compound	functional	remark	result	experimental value
R-3 CaPdF6(12-32) with a P6_3/mmc boron nitride (0001) overlayer	r2SCAN+rVV10 with HSE06 band edges	-	ΔE_v (BN relative to CaPdF6) 2.75 eV; ΔE_c (BN relative to CaPdF6) 3.83 eV	-
P-6m2 indium monoselenide (0001) with a R-3m cesium oxide (0001) overlayer	r2SCAN+rVV10 with HSE06 band edges	-	ΔE_v (Cs2O relative to InSe) 0.87 eV; ΔE_c (Cs2O relative to InSe) 2.04 eV	-
F-43m beryllium telluride (110) with an I-42d zinc silicon arsenide (110) overlayer	HSE	not checked against measurements	ΔE_v (ZnSiAs2 relative to BeTe) 0.08 eV; ΔE_c (ZnSiAs2 relative to BeTe) -0.60 eV	-
R-3m RbYS2(10-14) with a Pnma rubidium tetrachlorozincate (010) overlayer	r2SCAN+rVV10 with HSE06 band edges	-	ΔE_v (Rb2ZnCl4 relative to RbYS2) -2.81 eV; ΔE_c (Rb2ZnCl4 relative to RbYS2) -0.07 eV	-
I-42d copper gallium sulfide (110) with a F-43m aluminum phosphide (110) overlayer	r2SCAN+rVV10 with HSE06 band edges	-	ΔE_v (AlP relative to CuGaS2) -0.11 eV	-
Cmc2_1 Y3GaO6(110) with a P2_1/c strontium pyroborate (101) overlayer	r2SCAN+rVV10 with HSE06 band edges	-	ΔE_v (Sr2B2O5 relative to Y3GaO6) 0.13 eV; ΔE_c (Sr2B2O5 relative to Y3GaO6) 0.86 eV	-
Pnma Ca2SiO4(100) on P-4m2 InGaP2(100) [zincblende (110)]	r2SCAN+rVV10 with HSE06 band edges	-	ΔE_v (Ca2SiO4 relative to InGaP2) -2.39 eV; ΔE_c (Ca2SiO4 relative to InGaP2) 1.76 eV	-
P-4m2 InGaAs2(112) [zincblende (110)] with an I-42d cadmium germanium arsenide (110) overlayer, coincidence cell 2	r2SCAN+rVV10	not checked against measurements	ΔE_v (CdGeAs2 relative to InGaAs2) -0.02 eV; ΔE_c (CdGeAs2 relative to InGaAs2) -0.14 eV	-
R-3 CaSnF6(01-12) with a P-31m calcium metaantimonate (11-20) overlayer	r2SCAN+rVV10 with HSE06 band edges	-	ΔE_v (CaSb2O6 relative to CaSnF6) 2.01 eV; ΔE_c (CaSb2O6 relative to CaSnF6) -1.15 eV	-
Fm-3m CaTe(100) on P3121 B2O3(01-11)	r2SCAN+rVV10 with HSE06 band edges	-	ΔE_v (CaTe relative to B2O3) 4.79 eV; ΔE_c (CaTe relative to B2O3) -1.70 eV	-
I-42d zinc silicon arsenide (100) with a P-4m2 Si3Ge(110) [diamond structure (100)] overlayer, coincidence cell 2	HSE	not checked against measurements	ΔE_v (Si3Ge relative to ZnSiAs2) -0.07 eV; ΔE_c (Si3Ge relative to ZnSiAs2) -0.92 eV	-
F-43m ZnS(100) on I41/amd In2S3(001)	r2SCAN+rVV10 with HSE06 band edges	-	ΔE_v (ZnS relative to In2S3) 0.38 eV; ΔE_c (ZnS relative to In2S3) 1.85 eV	-
F-43m cadmium selenide (110) with a F-43m zinc telluride (110) overlayer, coincidence cell 2	r2SCAN+rVV10 with dielectric-dependent hybrid r2SCAN band edges	this method missed its lab check	ΔE_v (ZnTe relative to CdSe) 0.87 eV; ΔE_c (ZnTe relative to CdSe) 1.41 eV	the interface of ZnTe with CdSe: valence band offset = 0.7 eV (ZnTe's edge is the higher, derived from conduction offset and gaps); the interface of ZnTe with CdSe (zincblende): conduction band offset = 1.22 eV (in size, film, type II alignment, x-ray photoelectron spectroscopy)
P-4m2 InGaSb2(100) [zincblende (110)] with a Pnma lanthanum scandate (100) overlayer	r2SCAN+rVV10 with HSE06 band edges	-	ΔE_v (LaScO3 relative to InGaSb2) -3.41 eV; ΔE_c (LaScO3 relative to InGaSb2) 2.31 eV	-
Pnma lanthanum rhodate (100) with a F-43m aluminum phosphide (110) overlayer	r2SCAN+rVV10 with HSE06 band edges	-	ΔE_v (AlP relative to LaRhO3) 0.48 eV; ΔE_c (AlP relative to LaRhO3) 0.60 eV	-
I-42d cadmium tin phosphide (110) with a F-43m aluminum arsenide (110) overlayer, coincidence cell 4	r2SCAN+rVV10	this method missed its lab check	ΔE_v (AlAs relative to CdSnP2) -0.32 eV; ΔE_c (AlAs relative to CdSnP2) 0.52 eV	-
R-3m KYS2(0001) with an I-42d CaGeN2(110) overlayer	r2SCAN+rVV10 with HSE06 band edges	-	ΔE_v (CaGeN2 relative to KYS2) 0.37 eV; ΔE_c (CaGeN2 relative to KYS2) 1.13 eV	-
P6_3mc zinc sulfide (0001)A [4H polytype] with a P-3m1 GST(0001) overlayer	r2SCAN+rVV10 with HSE06 band edges	-	ΔE_v (Ge2Sb2Te5 relative to ZnS) 2.07 eV; ΔE_c (Ge2Sb2Te5 relative to ZnS) -1.04 eV	-
Fm-3m ZrO2(111) on P-3m1 Ac2O3(0001)	r2SCAN+rVV10 with HSE06 band edges	-	ΔE_v (ZrO2 relative to Ac2O3) -1.68 eV; ΔE_c (ZrO2 relative to Ac2O3) -1.57 eV	-
P6_3/mmc silver cobalt oxide (10-10) with an I4/mmm strontium orthotitanate (110) overlayer	r2SCAN+rVV10 with HSE06 band edges	-	ΔE_v (Sr2TiO4 relative to AgCoO2) -0.54 eV; ΔE_c (Sr2TiO4 relative to AgCoO2) 0.20 eV	-
I-42d CdGeAs2(101) on I-42d AgGaSe2(101), fit 2	r2SCAN+rVV10 with dielectric-dependent hybrid r2SCAN band edges	this method missed its lab check	ΔE_v (CdGeAs2 relative to AgGaSe2) 0.49 eV; ΔE_c (CdGeAs2 relative to AgGaSe2) -0.66 eV	-
P4_12_12 MgAs4(101) with an I4/mmm K2HgO2(001) overlayer	r2SCAN+rVV10 with HSE06 band edges	-	ΔE_v (K2HgO2 relative to MgAs4) -0.52 eV; ΔE_c (K2HgO2 relative to MgAs4) 1.36 eV	-
Cc Cu2SiS3(010) on Pm-3m Na3OCl(110)	r2SCAN+rVV10 with HSE06 band edges	-	ΔE_v (Cu2SiS3 relative to Na3OCl) -0.73 eV; ΔE_c (Cu2SiS3 relative to Na3OCl) -1.88 eV	-
I-42d AgAlSe2(110) on P-3m1 CaCd2As2(10-11)	r2SCAN+rVV10 with HSE06 band edges	-	ΔE_v (AgAlSe2 relative to CaCd2As2) -0.93 eV; ΔE_c (AgAlSe2 relative to CaCd2As2) 0.48 eV	-
F-43m aluminum arsenide (110) with a F-43m aluminum phosphide (110) overlayer	r2SCAN+rVV10	-	ΔE_v (AlP relative to AlAs) -0.67 eV	-
R-3m RbLuSe2(0001) on Cmcm BaPdS2(010)	r2SCAN+rVV10 with HSE06 band edges	-	ΔE_v (RbLuSe2 relative to BaPdS2) 0.86 eV; ΔE_c (RbLuSe2 relative to BaPdS2) 2.31 eV	-
Fd-3m silicon(110) with an Ia-3 gadolinium oxide (110) overlayer	r2SCAN+rVV10 with HSE06 band edges	4f levels left out	ΔE_v (Gd2O3 relative to Si) -3.58 eV; ΔE_c (Gd2O3 relative to Si) 0.69 eV	the interface of Si with Gd2O3: valence band offset = 2.2 eV (Si's edge is the higher, film, XPS), conduction band offset = 2.1 eV (in size, film, derived from the valence band offset)
P4_2/mnm magnesium antimonate (001) with a R-3 chromium tribromide (0001) overlayer	r2SCAN+rVV10 with HSE06 band edges	-	ΔE_v (CrBr3 relative to MgSb2O6) 0.29 eV; ΔE_c (CrBr3 relative to MgSb2O6) 0.02 eV	-
P63/mmc LaSeF(10-10) on P6/mmm Li3N(10-10)	r2SCAN+rVV10 with HSE06 band edges	-	ΔE_v (LaSeF relative to Li3N) -0.72 eV; ΔE_c (LaSeF relative to Li3N) -0.28 eV	-
I-42d cadmium silicon arsenide (110) with an I-42d silver gallium selenide (110) overlayer	HSE	not checked against measurements	ΔE_v (AgGaSe2 relative to CdSiAs2) -0.47 eV; ΔE_c (AgGaSe2 relative to CdSiAs2) -0.54 eV	-
I-42d cadmium tin phosphide (100) with an I-42d magnesium germanium arsenide (100) overlayer, coincidence cell 2	r2SCAN+rVV10 with dielectric-dependent hybrid r2SCAN band edges	not checked against measurements	ΔE_v (MgGeAs2 relative to CdSnP2) -0.03 eV; ΔE_c (MgGeAs2 relative to CdSnP2) 0.37 eV	-
Cmcm dysprosium chloride (010) with a P6_3/mmc lanthanum fluoride selenide (0001) overlayer	r2SCAN+rVV10 with HSE06 band edges	4f levels left out	ΔE_v (LaSeF relative to DyCl3) 4.00 eV; ΔE_c (LaSeF relative to DyCl3) 1.66 eV	-